Calculations on the reaction HfI4 → HfI4* (between the inhibitors) at a full inhibitor layer of (dimethylamino)trimethylsilane (bound by SiMe3(NMe2) → SiC5H14N* + ½ H2; 2.0 per nm²) on clean W(110) surface (supercell area 1.48 nm², p_gas = 10 Pa) with transition-state theory on rev-vdW-DF2//r2SCAN+rVV10 (remark: not checked against measurements; from a constrained structure, not a true saddle; other bonds change too; the inhibitors move aside, over an unknown barrier; the top may be a constrained point on the way into the layer; with estimated vibrations) yield a log10 of the net turnover frequency in s⁻¹ at 150 °C, neglecting competing reactions of 0.3, a log10 of the net turnover frequency in s⁻¹ at 250 °C, neglecting competing reactions of -0.1 and a log10 of the net turnover frequency in s⁻¹ at 350 °C, neglecting competing reactions of -0.3.